First-principles data

[transition-state theory on rev-vdW-DF2//r2SCAN+rVV10] bare TiN(100), MoF6 adsorbed on a full inhibitor layer of 3-hexyne (bound by hexyne → C6H9* + ½ H2; 2.8 per nm²), 1.78 nm² cell (remark: not checked against measurements; its electronic state is in doubt; with estimated vibrations): Arrhenius activation energy of molecular desorption at 400 °C = 2.63 eV, log10 of the rate constant for non-dissociative desorption in s⁻¹ at 250 °C = -8.6, log10 of the rate constant for non-dissociative desorption in s⁻¹ at 400 °C = -2.9, log10 of the rate constant for non-dissociative desorption in s⁻¹ at 550 °C = 0.7
[LAK on r2SCAN geometries] Ga-Zn-O in the amorphous phase (Ga:Zn at. ratio 5:1), O vacancy holding one H (charge 0; as H on metal; the missing O was bonded to 3 Ga; nearest metals Ga at 1.3 Å, Ga at 1.7 Å, Ga at 2.8 Å, Ga at 3.3 Å and Ga at 3.5 Å) (remark: not checked against measurements; a learned potential made the glass; this form is never the stable one in HSE06): square root of the second central moment of the full EPR spectrum due to In, Ga and H hyperfine interactions = 81.5 mT, square root of the second central moment of the full EPR spectrum due to In, Ga and H hyperfine interactions without the nucleus contributing most = 39.2 mT, unpaired-spin participation ratio relative to the cell size (about 170 atoms) = 0.050
[HSE] Si2N2O in Cmc21, O on N's site, charge -2, spin 1/2, about C1 symmetry, nucleus: O with 2 Si at 1.61 to 1.71 Å, 3.65 Å from the atom with the most spin (remark: this charge is never the stable one): ¹⁷O isotropic hyperfine coupling constant = -49.5 MHz, anisotropic ¹⁷O hyperfine coupling constant b (A∥ = a + 2b) = -2.57 MHz, electric quadrupole interaction constant eQV_zz/h of O-17 = -5.98 MHz, EFG asymmetry parameter η = 0.13, net spin within the atom's Voronoi cell = 0.022 electrons, PAW-sphere s spin population of the atom = 0.005 electrons
[r2SCAN+rVV10] Cu2O(100) with a bridging OH density of 5.6 nm⁻², as a model of the native oxide on Cu, reaction O-H* + HfCl4 → O-HfCl3* + HCl at a full inhibitor layer of ethanol (bound by EtOH + OH* → C2H5O* + H2O; 5.6 per nm²), less one molecule per cell,, 1.43 nm² cell: q_Bader of the reacting O atom at the transition state = -1.23 e, q_Bader of the reacting H atom at the transition state = 0.42 e, q_Bader of the reacting Hf atom at the transition state = 2.45 e, q_Bader of the reacting Cl atom at the transition state = -0.47 e
[HSE06 on r2SCAN geometries] non-crystalline In–Ga–Zn oxide with [In]:[Ga]:[Zn] = 1:1:2, Zn atom (bonded to 4 O at 1.90 to 2.09 Å), defect-free, quenched sample 5 (remark: such values missed their lab check; a learned potential made the glass): ⁶⁷Zn NQCC (C_Q) = 23.3 MHz
[harmonic transition-state theory on RPBE//rev-vdW-DF2] bond cleavage in Ta(NH2)Br2* yielding Ta(NH2)Br* + Br* on ε-TaN(10-11) terminated by N atoms: log10 of the forward rate constant in s⁻¹ at 200 °C = 11.9, log10 of the forward rate constant in s⁻¹ at 300 °C = 11.9, log10 of the forward rate constant in s⁻¹ at 400 °C = 11.9, log10 of the backward rate constant in site⁻¹ s⁻¹ at 300 °C and unit coverages = 5.9
[r2SCAN-D4/SMD//B3LYP-D4] aqueous cleavage of the Si-O bond of Si(CH3)3-OSi(OH)3 (a cluster model of a silylated oxide or low-k film) by OH⁻ with N(CH3)4⁺, 3 further explicit waters, etchant at 1 mol/L, its parts already together, associative path (remark: this method missed its lab check): activation free energy at 25 °C (largest rise from the reactants or any earlier minimum) = 89.8 kJ mol⁻¹, log10 of the reaction rate per bond in 1/s from the Eyring equation at 25 °C with the preassociated etchant complex at 1 M = -2.9
[r2SCAN+rVV10] perovskite (SrTiO3)_4 containing 1 Ti-site Ga and 1 O-site F, lowest arrangement found, stress-free, space group Pm, pseudocubic axes a ≤ b ≤ c (remark: not checked against measurements; from finite fields, so perhaps 2-3% low): a-axis high-frequency permittivity ε_∞ = 4.92, clamped-ion permittivity along the b axis = 4.86, ε^∞_cc = 4.58
[r2SCAN-D4/SMD//B3LYP-D4 with no outer waters and a literature proton hydration energy] reaction [OsO4(OH)]⁻ + H2O ⇌ [OsO4(OH)2]²⁻ + H⁺ in aqueous solution (remark: the same calculation in ωB97M-V/SMD missed its lab check; the method's mean absolute error on like measurements is 4.0 log units): pK_a at 25 °C = 19.9
[r²SCAN] C54 TiSi2 with Si substituted on Ti sites at the (101) twin boundary, one antisite atom per 0.80 nm², with a the shortest axis and c the longest (remark: not checked against measurements): impurity segregation energy at the most favourable site with respect to a substitutional lattice site in bulk TiSi2 (negative = exothermic) = -0.54 eV
[GGA-PBEsol] perovskite SrTiO3 with 4 Sr replaced by Ca in a supercell of 8 formula units, one quasi-random cell, (001) film at -2% biaxial strain, space group P42mc, pseudocubic axes a ≤ b, single domain at 0 K and fixed strain (remark: the same calculation in r2SCAN+rVV10 missed its lab check; the perovskite cell's tilts and polarity may come from its cation order; for one orientation of the dopants; the cell is polar, so this may be a frozen ferroelectric's response; r2SCAN+rVV10 missed a lab check of how strain shifts anatase's soft mode; omits the quantum motion that keeps real SrTiO3 non-polar): induced out-of-plane polarisation at a field of 1 MV/cm, in the softer sense = 2.96 μC/cm2, energy-storage density W at 1 MV/cm normal to the film in the softer sense = 1.49 J/cm³
[r2SCAN+rVV10] alpha-arsenic(III) selenide, Sn(Se) center, on the 4e site with 2 As neighbours at a mean 2.41 Å: r_min(Sn–As), charge state q = -1 = 2.72 Å, Sn off-site displacement, q = -1 = 0.23 Å, r_min(Sn–As), charge state q = -2 = 2.75 Å, Sn off-site displacement, q = -2 = 0.57 Å